DFT results

At the PET-OMat-S (machine-learned potential) level, FeCo2Pd (P4mm) (remark: without LO-TO splitting) shows a highest zone-center phonon frequency of 245 cm⁻¹.
According to PET-OMat-S (machine-learned potential), SrPtSb (P-6m2) (remark: without LO-TO splitting) has a highest zone-center phonon frequency of 176 cm⁻¹.
According to LDA (VWN), MnFeNi2 (Pmmm) has a density of states within about 0.4 eV of the Fermi level of 1.067 states/eV per atom and a largest spin moment on one atom of 2.607 μB.
At the SevenNet-l3i5+D3(BJ) (machine-learned potential) level, LuSi2NbO8 (I-4m2) ((001)-plane biaxial strain: +1.5%) shows an energy relative to the unstrained cell of 5.785 meV/atom and a mean in-plane stress, positive in tension of 5.465 GPa.
At the LDA level, PbZrO3 (lead zirconium oxide) (P4mm) ((001)-plane biaxial strain: +0.75%) shows an energy relative to the unstrained cell of 1.150 meV/atom and a mean in-plane stress, positive in tension of 1.793 GPa.
According to PBEsol, ReCoGe2 (P2_1) has a formation energy of -0.07 eV per atom.
At the PBEsol level, RhCo (P-6m2) ((10-10)-plane biaxial strain: -2.4%) shows a density of states within about 0.2 eV of the Fermi level of 1.341 states/eV per atom, a mean Fermi velocity of 3.125 10⁵ m/s, a spin polarisation near the Fermi level of 10.40 %, a largest spin moment on one atom of 1.772 μB, an energy relative to the unstrained cell of 21.46 meV/atom and a mean in-plane stress, positive in tension of -11.72 GPa.
When ZrO2 (Fm-3m) is measured, the band gap is 5.8 eV (cubic fluorite, indirect). At the PBEsol level, cubic ZrO2 (Fm-3m) shows a computed band gap of 3.33 eV.